Compound & System & Method & Remark & Result \\
\hline
a-HfO$_2$ (6.7 OH/nm²) & reaction C6H13S* + H2O → HexSH + OH* at a full inhibitor layer of hexanethiol (bound by HexSH + OH* → C6H13S* + H2O; 4.2 per nm²), 1.19 nm² periodic slab model & r²SCAN+rVV10 & one patch of a glass that a learned potential made & interatomic distance across the newly formed O–Hf bond in the relaxed product 2.09 angstrom \\
gas-phase dissociative ionization e⁻ + ZrCp2Me2 → ZrCp2Me⁺ + CH3 + 2 e⁻ & - & r²SCAN-D4//ωB97X-D3(BJ) & not checked against measurements & thermochemical threshold at 0 K 8.17 eV \\